Simulation summary

| crystal | symmetry | functional | transverse elastic wave velocity in the polycrystal [km/s] | elastic Debye temperature θD [K] |
|---|---|---|---|---|
| rhombohedral Mg2TiSnO6 | R3 | PET-OMAD-S (machine-learned potential) | 4.021 | 604.1 |